Formula; Space group; System; Theory; Remark; Result
monoclinic Cd2Li2Rb2SSe3; C2; -; r2SCAN; -; E_f -1.23 eV per atom
tetragonal Ga2RuV5; P-4m2; -; PET-OMAD-S (machine-learned potential); -; K0 184 GPa
monoclinic K2Na2O4Pb; C2/m; -; rSCAN; doubtful; mh* (harmonic average over directions) 2.436 m_e
monoclinic AsBaBi; P2_1/m; -; SevenNet-0 (machine-learned potential); doubtful; softest optical mode frequency at q = 0 (negative if unstable) 26.85 cm^-1
trigonal CsNaP2Zn2; P-3m1; -; PBEsol; -; "c13 13.80 GPa; c33 48.04 GPa; c44 18.28 GPa; isotropic Poisson ratio (VRH) 0.224; polycrystalline longitudinal sound velocity 4.386 km/s; isotropic aggregate VS 2.617 km/s"
cubic In2La6NO; Fm-3m; -; r2SCAN; -; volume 26.7 Å^3/atom
BaHfP2O8; P-3m1; -; AM05; doubtful: it includes the strain energy of another functional's geometry; E_f -2.85 eV per atom
trigonal BaP2S8Ti; P-3; (0001) in-plane biaxial strain of +4.5%, no out-of-plane cell relaxation; vdW-DF-C09; -; computed bandgap energy 0.78 eV
monoclinic Au2STe2; C2/m; -; HSE06; -; E_f 0.01 eV per atom
tetragonal PPbTi2Zr2; I4mm; -; MACE-MPA-0 (machine-learned potential); without LO-TO splitting; maximum zone-center phonon frequency (no LO-TO splitting) 305 cm^-1
cubic Co4IrTa; F-43m; -; PBEsol; -; E_f -0.21 eV per atom
4H-CSi; -; (0001) in-plane biaxial strain of -3.6%, no out-of-plane cell relaxation; r2SCAN; -; "strain energy Es 58.02 meV per atom; half-trace of the in-plane stress tensor (compression negative) -26.89 GPa"